crystal & space group & case & method & remark & result \\
\hline
HfSi (hafnium monosilicide) & Pnma & Hf excess of 0.2 at.% & RPBE + transition-state theory with r²SCAN vibrations & the same calculation in r2SCAN missed its lab check on diffusion in compounds; a lower path may exist & local Arrhenius slope −k$_{B}$ ∂ln D/∂(1/T) at 300 °C for net-transport, non-tracer D of whole formula units along c 3.19 eV; base-10 logarithm of the formula-unit diffusion coefficient for net, non-tracer transport parallel to c, in cm²/s, at 100 °C -48.0; base-10 logarithm of the formula-unit diffusion coefficient for net, non-tracer transport parallel to c, in cm²/s, at 300 °C -32.5; base-10 logarithm of the formula-unit diffusion coefficient for net, non-tracer transport parallel to c, in cm²/s, at 400 °C -28.4 \\
HfO$_{2}$/nitrided SiO$_{2}$/Si(001) & - & O atom (bonded to 1 Si at 1.62 Å and 2 Hf at 2.11 to 2.31 Å; 0.2 Å into the amorphous SiO2 from the SiO2/HfO2 interface nearest the channel's lower face) in a stack & HSE06 ΔSCF & atoms' shifts narrowly missed their lab check; one small model of the interface & O 1s core-level shift (CLS) from the average BE inside the amorphous SiO$_{2}$ covering the channel's upper face -0.26 eV \\
polar orthorhombic (Pca21) HfO2 with Sr on 3.12% of the cation sites and compensating vacancies on 1.56% of the O sites & - & (001) film at +3% biaxial strain, one quasi-random Hf31SrO63 cell, uniform polarization reversal with oxygen crossing the cation planes, through Pbcm & r²SCAN+rVV10 & - & average volume per cation in the transition-state structure 33.54 Å³; calculated energy gap (at the transition state) 3.36 eV \\
adsorbed TiCl$_{4}$ on an unsupported MoSe$_{2}$ monolayer & - & coverage 0.66 × 10¹⁴ cm⁻², molecular state & HSE06-D3//r²SCAN+rVV10 & not checked against measurements & adsorption energy, defined as E(adsorbate/surface) − E(surface) − E(free adsorbate) -0.74 eV \\
CH$_{3}$CCH$_{2}$_ads → CH$_{2}$CCH$_{2}$_ads + H_ads on aluminum-terminated RuAl(100) & - & - & RPBE//rev-vdW-DF2 & - & activation barrier relative to the adsorbed reactant 1.39 eV \\
tetragonal HfO$_{2}$ in P42/nmc with Gd at 6.25% and Si at 3.12% of the cation sites and O vacancies at 1.56% of the O sites for charge neutrality & - & no applied stress, one SQS realization with cell contents Hf$_{29}$Gd$_{2}$SiO$_{63}$ & GGA-PBEsol & the same calculation in r2SCAN+rVV10 missed its lab check; the cell is held, and may deform if free & ε$_{r}$^S (static, mean) 42.7; minimum principal value of the static relative permittivity tensor at fixed strain 22.7; ε$_{2}$^S (static, ε$_{1}$^S ≤ ε$_{2}$^S ≤ ε$_{3}$^S, principal values) 44.6; greatest principal value of the static relative permittivity tensor at zero strain change 60.8 \\
Al-terminated θ-CuAl2(110) with 8.0 O atoms per nm², deposited at random and annealed & - & mean of 2 samples, cut with its top layer 1.35 Å above the next (Al) layer, termination variant 1, 163 Å² surface cell & r²SCAN & - & mean length of the Al–O bonds joining the added atoms to the substrate 1.79 angstrom \\
decomposition of adsorbed CH$_{3}$NCCH$_{2}$ to adsorbed CH$_{3}$N and adsorbed CH$_{2}$C on Al/Ni-terminated NiAl(110) & - & - & rev-vdW-DF2 & - & d$_{TS}$(C-N), breaking bond 1.86 angstrom; ν‡ (magnitude of the imaginary frequency, fixed slab) 459 1/cm; net QTAIM charge on the adsorbate in the transition state -1.91 e; zero-point energy correction to the forward activation energy -0.08 eV \\
rutile TiO2 with 1 Ba for Ti and 1 O vacancy in 12 formula units & - & lowest arrangement found, stress-free, space group P1, the ideal rutile cell's axes a ≤ b, single domain at 0 K and fixed strain & GGA-PBEsol & the same calculation in r2SCAN+rVV10 missed its lab check; the rutile cell is probably only metastable; the rutile cell is partly reconstructed; the rutile cell can't hold a distortion that may lower it; the field probably drives it into or near another form; the cell is polar, so this may be a frozen ferroelectric's response; undoped rutile TiO2 comes out much too soft & dielectric constant along c between fields of ±1 MV/cm 188; induced dipole moment per unit volume at 1 MV/cm along +c or −c, whichever is dielectrically stiffer 10.85 μC/cm2; stored energy density at 1 MV/cm along c (stiffer field polarity) 5.70 J/cm³; field-induced polarization at 1 MV/cm along c (softer field polarity) 22.19 μC/cm2; stored energy density at 1 MV/cm along c (softer field polarity) 11.47 J/cm³ \\
O at an interstitial site in amorphous Ga-Zn oxide (Ga:Zn = 5:1 at. ratio) & - & at a site where it rests at charge 0 as a peroxide ion, with O bonded to Ga at 2.00 Å, Zn at 2.32 Å, and O bonded to Ga at 1.89 Å, Ga at 1.93 Å, Fermi level at the conduction band minimum, against ½O2 & HSE06 (relaxed in HSE06) & a learned potential made the glass; not checked against measurements, and a related check on crystals missed; one site in one model & E$_{f}$ (q = 0) 1.07 eV; E$_{f}$ (q = -1) -0.08 eV; E$_{f}$ (q = -2) -2.36 eV \\
free-standing rutile (P42/mnm) TiO$_{2}$(001) slab with 12 cation layers & - & clean slab & r²SCAN on r²SCAN+rVV10 geometries & not checked against measurements; these methods wrongly put other TiO2 phases below rutile & relative energy with respect to the bulk rutile phase (P42/mnm) 317.9 meV per cation \\
bare InP(110) & - & surface In atom (bonded to 3 P, and to O of the adsorbate; 0.5 Å below the adsorbate-free surface's top heavy atom) beside intact adsorbed acetylacetone (enol), coverage 0.68 per nm² & HSE06 ΔSCF on r²SCAN+rVV10 geometries & its lab check passed, but had no case like this; its calibration, in a metal, may not carry over & In 3d5/2 binding energy (referenced to the vacuum level of the adsorbate-free surface, calibrated to one measured line) 449.35 eV \\
Si (elemental silicon) & - & N$_{Si}$–F$_{i}$ center, charge 0, C1 but nearly Cs symmetry, local vibrational mode: the 3rd highest of 3 & r²SCAN & - & fraction of the mode's kinetic energy localized on the defect's N atom 0.78; fraction of the mode's kinetic energy on a Si atom 1.84 Å from the defect's N atom 0.11; fraction of the mode's kinetic energy on a Si atom 1.83 Å from the defect's N atom 0.05; fraction of the mode's kinetic energy on a Si atom 1.82 Å from the defect's N atom 0.04; tilt of the defect N atom's oscillation direction away from ⟨111⟩ 22 degrees \\
an isolated pair of neutral N and La atoms & - & lowest electronic state found, relative to the separate atoms & scalar-relativistic ωB97M-V & not checked against measurements & interaction energy at a separation of 0.5 Å 776.6 eV; interaction energy at a separation of 0.6 Å 440.9 eV; interaction energy at a separation of 0.7 Å 266.8 eV; interaction energy at a separation of 0.8 Å 165.7 eV; interaction energy at a separation of 0.9 Å 100.6 eV; interaction energy at a separation of 1 Å 57.85 eV \\
amorphous oxide of Ga and Zn in the atomic ratio 1:5 & - & Zn atom (bonded to 3 O; to 4 O without the defect; 2.42 Å from the defect) at an O vacancy (charge +2; the missing O was bonded to 1 Ga and 3 Zn; nearest metals Zn at 2.3 Å, Zn at 2.4 Å, Ga at 2.7 Å, Zn at 2.7 Å and Zn at 3.2 Å) & LAK on r²SCAN geometries & such values missed their lab check; a learned potential made the glass & ⁶⁷Zn quadrupolar coupling constant C_Q 57.9 MHz \\
substitutional Ti impurity at a lattice site 2.1 Å beneath the (0001) surface of Ru & - & - & rev-vdW-DF2 & this method missed its lab check on pure metals & Ti-for-Ru substitution energy vs. solid titanium and ruthenium -1.50 eV; energy change on moving the impurity to this site from an equivalent site 4.2 Å below the surface -0.53 eV \\
amorphous In-Ga-Zn-O (In:Ga:Zn = 1:1:2) & - & In atom (neighbours O at 2.08, 2.09, 2.23 and 2.37 Å; H at 1.73 Å; nearest metal Zn at 2.87 Å; 1.73 Å from the defect) at an O vacancy holding two H (charge 0; as two H on metals; the missing O was bonded to 1 In and 3 Zn; nearest metals Zn at 1.8 Å, In at 2.1 Å, Zn at 2.1 Å, Zn at 2.6 Å and Zn at 3.5 Å) & LAK on r²SCAN geometries & such values missed their lab check, which had only other elements; a learned potential made the glass & ¹¹⁵In quadrupolar coupling constant C_Q -337 MHz; electric field gradient asymmetry parameter 0.73 \\
amorphous SiO$_{2}$ with 4.1 OH/nm² & - & reaction Ru(PhEt)(Et-chd) → Ru(PhEt)* + Et-chd (with further changes of bonds; Ru(PhEt)(Et-chd) = (1-ethyl-1,4-cyclohexadiene)(ethylbenzene)ruthenium), 1.45 nm² supercell, gas pressure 10 Pa & transition-state theory on optB88-vdW//r²SCAN+rVV10 & r2SCAN+rVV10 missed its lab check on sticking probabilities; a higher saddle may lie on the way; a lower path may exist; one patch of a glass that a learned potential made; other bonds change too; the products lie above the transition state; the slab has a lower form & log10 of the reactive sticking coefficient at 250 °C -5.9 \\
a-InGaZnO$_{4}$ at a low density of 4.75 g/cm³ & - & Ga atom (bonded to 4 O; 3.81 Å from the defect) at interstitial H (charge -1; as a hydroxyl; nearest metals Ga at 2.3 Å, In at 2.6 Å, Zn at 3.0 Å, Ga at 3.1 Å and In at 3.1 Å) & r²SCAN & not checked against measurements; a learned potential made the glass; metals trap two of the electrons, and in HSE06 such forms are almost never as stable as charge +1; without the cell's charged background, about 0.2 eV higher per unit of positive charge; with the core hole its sign may differ & initial-state Ga 1s core-level binding energy shift relative to the Ga average in the defect-free film -0.39 eV; initial-state Ga 1s core-level binding energy shift relative to the same atom in the defect-free structure -0.22 eV \\
gas-phase ion-pair formation e⁻ + TiCl3(NEt2) → TiCl2(NEt2)⁺ (rearranged) + Cl⁻ + e⁻ & - & - & r²SCAN-D4//ωB97X-D3(BJ) & not checked against measurements & reaction threshold energy from thermochemistry at 0 K 7.85 eV \\
gas-phase reaction WCl5 + cyclo[NHSiH2NHSiH2] → W(NHSiH2NHSiH2Cl)Cl4 & - & second reactant: a molecular model of a silazane ring of two Si; surface modeled: silicon nitride & PBE0-D3(BJ)//ωB97X-D3(BJ) & not checked against measurements; a structure keeps a stray imaginary mode; strong spin-orbit coupling is left out & H(TS) − H(separated reactants) at 298 K on the doublet (S = 1/2) surface -68.9 kJ mol⁻¹ \\
the reaction cyclo[C(C)CCHCHCH]* → CHCHCHC(C)C* on Ni/Si-terminated NiSi(111) & - & - & rev-vdW-DF2 & this method missed its lab check; the surface itself rearranges & activation barrier relative to the adsorbed reactant 1.81 eV \\
the reaction SiH3OC(CH3)(CHC(CH3)(O))* → SiH2OC(CH3)(CHC(CH3)(O))* + H* on Mo(321) & - & - & harmonic transition-state theory on RPBE//rev-vdW-DF2 & a lower, chelated state may have been missed; it probably has a faster way to split & log10 of the rate constant of the forward reaction in s⁻¹ at 200 °C 6.0; log10 of the rate constant of the forward reaction in s⁻¹ at 300 °C 7.2; log10 of the rate constant of the forward reaction in s⁻¹ at 400 °C 8.1 \\
Pd & Fm-3m & interstitial H, most stable site without zero-point energy, H next to 4 Pd & r²SCAN & run without spin, though r2SCAN would give the crystal moments; rough, from a coarse k-mesh & relaxation volume 3.9 Å³ \\